When B incorporated on the Ga sublattice complexed with Sc incorporated on the Ga sublattice (B$_\text{Ga}$–Sc$_\text{Ga}$) in wurtzite gallium(III) nitride (P6$_3$mc, hexagonal) (charge +1, Cs symmetry, local vibrational mode: the 2nd highest of 8) is calculated with r2SCAN meta-GGA, the fraction of the mode's kinetic energy localized on the defect's B atom is 0.67, the fraction of the mode's kinetic energy on an N atom 1.53 Å from the defect's B (larger fraction of 2 such atoms) is 0.13, the fractional contribution to the mode's kinetic energy from the smaller contributor of 2 nitrogen atoms 1.53 Å from the defect's boron is 0.13, the fraction of the mode's kinetic energy on one N atom 1.49 Å from the defect B atom is 0.02 and the vibration angle of the defect's B atom with respect to the c-axis is 90 deg.